Calculated properties

Ba2Cu2BiAs (space group P-6m2), at 0.5 GPa by r²SCAN → volume 28 Å³/atom